Calculated properties

BaMg₂Sb₂(101̄1) surface (P3̄m1), film thickness 14.9 Å; HSE06+D3(BJ); ionization potential (IP): 4.96 eV
In₃NPAs (Imm2); DFT-PBEsol; E_f: 0.00 eV per atom